First-principles data

When GaAlSbAs (R3m) is calculated with r2SCAN+rVV10, the mean phonon frequency is 190 cm-1, the Debye temperature from the first moment of the phonon density of states is 365 K, the width of the largest phonon bandgap is 90 cm-1, the phonon zero-point energy E_ZP is 35.3 meV per atom and the specific heat c_v at 298 K is 0.312 J g⁻¹ K⁻¹.